MnSb2O6 (space group P-31m) was studied in r2SCAN+rVV10, where its density equals 6.07 g/cm^3, its ΔE vs. competing phases equals 45 meV atom⁻¹ and its cohesive energy equals 4.62 eV atom⁻¹. tetragonal ScCu$_{2}$Ge$_{2}$ (space group No. 139) was studied in r²SCAN, where its density equals 6.74 g/cm^3, its ΔE vs. competing phases equals 43 meV atom⁻¹, its cohesive energy equals 4.32 eV atom⁻¹ and its N(E$_{F}$) equals 0.21 per eV per atom. monoclinic AcGeO$_{2}$N (space group No. 4) was studied in r²SCAN, where its E$_{f}$ equals -2.13 eV atom⁻¹. Within HSE, cubic Cs$_{2}$YbZnF$_{6}$ (space group No. 225) is found to have a computed E$_{g}$^dir of 2.20 eV. hexagonal RbBaBi (space group No. 194) was studied in r2SCAN+rVV10, where its cell volume per atom equals 41.4 Å^3/atom. Within r2SCAN+U, triclinic NiVF$_{8}$ (space group No. 2) (remark: the magnetic order is undecided) is found to have a magnetic moment per atom of 0.10 Bohr magnetons per atom. Within r²SCAN, K2Al2Sb2O7 (space group P-3m1) is found to have a modulus of rigidity (G) of 27 GPa and an elastic modulus of 68 GPa. Within HSE, CsNbN2 (space group Fd-3m) is found to have a computed band gap of 2.56 eV. Within r²SCAN, orthorhombic MoAlB$_{4}$ (space group No. 71) is found to have a cell volume per atom of 8.6 Å^3/atom. Within GW (G₀W₀@r2SCAN), rhombohedral RbLuMg$_{2}$Se$_{4}$ (space group No. 166) is found to have a computed band gap of 3.99 eV. Within r2SCAN+U, monoclinic Gd$_{2}$W$_{3}$O$_{12}$ is found to have a cell volume per atom of 13.9 Å^3/atom. Within r²SCAN, trigonal MnFeAl (space group No. 156) is found to have a magnetic moment per atom of 1.97 Bohr magnetons per atom. Within HSE, monoclinic Sc$_{2}$ZrCl$_{4}$ (space group No. 11) is found to have a computed E$_{g}$^dir of 0.66 eV. Within r²SCAN, tetragonal Ra$_{7}$Rh$_{2}$O$_{11}$ (space group No. 139) is found to have a centre of gravity of the occupied O p-orbital PDOS of -2.28 eV. orthorhombic Mn$_{2}$CoAs$_{2}$ (space group No. 72) was studied in r²SCAN, where its site magnetic moment (max.) equals 3.99 μB, its saturation magnetic polarisation J$_{s}$ equals 1.02 T, its magnitude of the spin polarisation P at the Fermi energy equals 86 % and its E(lowest non-FM order) − E(FM) equals 30 meV per magnetic atom. batisite (Na$_{2}$BaTi$_{2}$Si$_{4}$O$_{14}$) (space group No. 46) was studied in r²SCAN, where its magnetic moment per atom equals 0.00 Bohr magnetons per atom.